Simulation summary

## InGaZnO4 (space group P2/m), Ga on Zn's site next to Li on Zn's site, Ga and Zn ordered in rows, charge 0, atom: Ga with 5 O at 1.88 to 2.13 Å, part of the defect
HSE06 ΔSCF on r2SCAN geometries results
remark: such values missed their lab check, which had only other elements
core-level Ga 2p binding-energy shift (relative to the perfect crystal): 0.21 eV

## the reaction CH3NH2* → CH2NH2* + H* on Ru/Si-terminated CsCl-type RuSi(110)
RPBE//rev-vdW-DF2 results
activation barrier from the adsorbed reactant: 1.42 eV
energy of the transition state relative to the gas-phase reactant: 0.92 eV

## an isolated pair of neutral Si and Tc atoms, lowest electronic state found, relative to the separate atoms
scalar-relativistic Hartree-Fock results
remark: not checked against measurements
interaction energy (0.2 Å apart): 10942.3 eV
interaction energy (0.25 Å apart): 6702.7 eV
interaction energy (0.3 Å apart): 4387.7 eV
interaction energy (0.35 Å apart): 3045.3 eV
interaction energy (0.4 Å apart): 2194.3 eV
interaction energy (0.45 Å apart): 1576.1 eV

## Al(CH3) adsorbed on Ni(111), surface cell area 0.85 nm²
rev-vdW-DF2 results
remark: at best metastable in rev-vdW-DF2; lies above a mixture of thinner and denser layers in rev-vdW-DF2
work function (11.8 per nm²): 3.92 eV
mean Bader charge per adsorbate (11.8 per nm²): 1.01 e

## atomic C adsorbed on Rh(111) precovered with 13.9 O per nm², 1.01 nm² cell
optB88-vdW//rev-vdW-DF2 results
remark: the same calculation in rev-vdW-DF2 missed its lab check on clean surfaces; an adsorbed atom has sunk below the surface
formation energy (against CH4(g) and H2(g)): 2.17 eV
change in adsorption energy from the clean surface (positive if weaker): 0.70 eV

## gas-phase reaction Cu(allyl)2 → Cu(allyl) + allyl
a collision-limit estimate on CCSD(T)//PBE0-D3(BJ) results
remark: not checked against measurements; a large T1 diagnostic; the program warned about an electronic state
log10 of an upper bound on the high-pressure rate constant in s⁻¹ (200 °C): 1.4
log10 of an upper bound on the high-pressure rate constant in s⁻¹ (300 °C): 4.4
log10 of an upper bound on the high-pressure rate constant in s⁻¹ (400 °C): 6.5

## an O vacancy in amorphous Ga-Zn oxide (Ga:Zn = 5:1), 174-atom sample no. 4
DD-PBE0 + transition-state theory with r2SCAN prefactors results
remark: a learned potential made the glass; not checked against measurements
log10 of the defect's diffusivity in cm²/s (at 100 °C, Fermi level at the conduction band minimum, with trapping at charge 0): -52.4
log10 of the defect's diffusivity in cm²/s (at 200 °C, Fermi level at the conduction band minimum, with trapping at charge 0): -41.3
log10 of the defect's diffusivity in cm²/s (at 300 °C, Fermi level at the conduction band minimum, with trapping at charge 0): -34.0
log10 of the defect's diffusivity in cm²/s (at 400 °C, Fermi level at the conduction band minimum, with trapping at charge 0): -28.9

## freestanding Hf0.5Zr0.5O2 membrane with (001) faces and 4 cation layers, derived from the polar oIII polymorph (Pca2_1), after uptake of 2 H2O on each of the two surfaces of a 26 Å² cell, polar axis [001], Hf and Zr occupying alternate planes, face polarity assigned from the original cut
r2SCAN on r2SCAN+rVV10 geometries results
remark: not checked against measurements
energy of the crystal that it was cut from relative to the bulk monoclinic (P21/c) phase: 55.3 meV per cation